Simulation summary

Au3Ga2Al (No. 59), (001) face, thickness t = 10.5 Å by N12 (remark: doubtful: it includes the strain energy of another functional's geometry) => surface energy 0.83 J m-2
Ba2Se3 (P-1), (001) surface, 19.5 Å film by HSE => surface energy 0.19 J m-2
Hf2GaN (R3m), (11-20) surface, 9.5 Å film by GGA-PBEsol => surface energy 2.13 J m-2
FePt2Ni (No. 119), (100) face, thickness t = 9.3 Å by GGA-PBEsol => surface energy 2.40 J m-2